DFT results

CdZn3Te2Se2 [Pmm2, #25] | rSCAN (remark: doubtful: it includes the strain energy of another functional's geometry) | energy of mixing from CdZn3Se4 and CdZn3Te4 in the Pmm2 structure 19.64 meV/atom